First-principles data

formula	space group	theory	result
TaW2N3	R32	GGA-PBEsol	density of states within about 0.4 eV of the Fermi level 0.444 states/eV per atom; shear modulus (Hill average) 205.9 GPa; Young's modulus (Hill average) 525.9 GPa; highest zone-centre vibration of the computed cell 561.6 cm⁻¹; energy of mixing from WN and TaN in the P-6m2 structure -5.605 meV/atom; Poisson's ratio (Hill average) 0.277
ZrCu4Ga	F-43m	r²SCAN	density of states within about 0.4 eV of the Fermi level 0.558 states/eV per atom; highest zone-centre vibration of the computed cell 336.6 cm⁻¹
WC-type MoN	-	r²SCAN	density of states within about 0.4 eV of the Fermi level 0.542 states/eV per atom
In4NP2As	Pmm2	HSE	density of states within about 0.4 eV of the Fermi level 0.024 states/eV per atom; shear modulus (Hill average) 36.71 GPa; Young's modulus (Hill average) 94.81 GPa; Poisson's ratio (Hill average) 0.291; Vickers hardness (empirical estimate) 5.543 GPa; longitudinal speed of sound in a polycrystal 4.789 km/s
In3BiTe2	C2/m	GGA-PBEsol	density of states within about 0.4 eV of the Fermi level 0.377 states/eV per atom; highest zone-centre vibration of the computed cell 119.1 cm⁻¹
Ga4As3N	P-43m	r²SCAN	density of states within about 0.4 eV of the Fermi level 0.144 states/eV per atom; energy of mixing from GaAs and GaN in the F-43m structure 217.7 meV/atom
Cr3CoSn2	P4mm	N12	density of states within about 0.4 eV of the Fermi level 1.107 states/eV per atom; spin polarisation near the Fermi level 3.48 %; largest spin moment on one atom 2.261 μB
Au8MnCu3	C2/m	HISS	density of states within about 0.4 eV of the Fermi level 0.235 states/eV per atom; spin polarisation near the Fermi level -3.57 %; largest spin moment on one atom 4.598 μB